Computed values

Crystal; Case; Method; Remark; Result
polar Pca2₁ orthorhombic Hf0.5Zr0.5O2; clamped to the polar phase's (101) plane at -2% biaxial strain, in its own lowest orientation, one quasi-random Hf16Zr16O64 cell; r²SCAN+rVV10; not checked against measurements; energy difference from the polar Pca2_1 film, E − E_film(Pca2_1) 0.0 meV per formula unit
surface reaction CH3NC(CH2)NCH3* → CH3NC(CH2)NCH2* + H* over θ-CuAl2(101) (Al/Cu termination); -; harmonic transition-state theory on RPBE//rev-vdW-DF2; -; "log10 kf(200 °C) in s⁻¹ 3.0; log10 kf(300 °C) in s⁻¹ 4.8; log10 kf(400 °C) in s⁻¹ 6.0; log10 of the reverse rate constant in s⁻¹ at 300 °C, per site at unit coverages 7.1"
tantalum-doped α-Ga2O3, R-3c, with Ta substituting for 1.56% of the Ga atoms (6.5×10²⁰ /cm³); periodic array of neutral dopants, at the undoped r2SCAN lattice, site symmetry 1, no spin-orbit coupling; TASK on r²SCAN geometries; "not checked against measurements; another form is close in energy, and other methods may prefer it; the band is ill-defined, so it's taken as rigid; dopant states pin the Fermi level, so the carrier count is an estimate"; EF relative to the CB edge 0.748 eV
non-crystalline HfO2 layer over a non-crystalline In3GaZn2O8 underlayer; "Zn atom (bonded to 3 O at 2.01 to 2.15 Å and 1 In at 2.65 Å; 1.7 Å from the defect's centre; 0.1 Å into the amorphous In3GaZn2O8 from the interface) at an O vacancy (charge 0; 0.4 Å into the amorphous HfO2 from the interface) in a stack"; PBEsol ΔSCF on HSE06 geometries; "atoms' shifts narrowly missed their lab check; one small model of the interface"; "XPS binding-energy shift of Zn 2p from the same atom's defect-free value -0.25 eV; initial-state component of the Zn 2p CLS vs. the same atom in the defect-free cell 0.22 eV; Zn 2p chemical shift due to final-state effects, relative to the same atom in the defect-free system -0.47 eV"